Calculated properties

1. Mo₃TiN₂(010) surface [Imm2], 6.3 Å thick: DFT (PBEsol) ⟨dNN⟩ 2.031 Å, separation of the film's two opposite outermost atomic planes 4.500 Å, shortest interatomic contact 1.972 Å
2. Bi₂GaIn(112̄0) surface [R3̄m], 8.5 Å thick: DFT (PBE) ⟨dNN⟩ 3.005 Å, separation of the film's two opposite outermost atomic planes 7.235 Å, shortest interatomic contact 2.913 Å
3. SbGaSe2Te [R3m], sheet, 2 layers: PBE+D3(BJ) ⟨dNN⟩ 2.763 Å, vertical distance between the top and bottom atoms 16.08 Å, average layer spacing d_avg 9.464 Å
4. Pt₃SSe₅ [Cm], two-dimensional crystal, 2 monolayers: PBE+D3(BJ) ⟨dNN⟩ 2.479 Å, vertical distance between the top and bottom atoms 7.713 Å, average layer spacing d_avg 4.971 Å
5. BiSb₃S₂Te₄, two-dimensional crystal: DFT (PBEsol) ⟨dNN⟩ 2.921 Å, vertical distance between the top and bottom atoms 6.870 Å, cell parameter a 4.139 Å, b 7.184 Å, mean S–neighbor distance (6 nearest neighbors) 2.913 Å
6. WGeSi, (110)-oriented film, ≈12 Å thick, Ge → Pt substitution at the outermost Ge sites: DFT (PBE) ⟨dNN⟩ 2.611 Å, vertical distance between the top and bottom atoms 9.719 Å, nearest-neighbor distance between a substituted site and the rest of the film 2.674 Å
7. CuNaSe(100) surface [P4/nmm], 4.0 Å thick: DFT (PBEsol) ⟨dNN⟩ 2.500 Å, separation of the film's two opposite outermost atomic planes 2.217 Å, shortest interatomic contact 2.382 Å
8. ZrTe2 [P-3m1], sheet, 2 layers: PBE+D3(BJ) ⟨dNN⟩ 2.892 Å, vertical distance between the top and bottom atoms 10.26 Å, average layer spacing d_avg 6.597 Å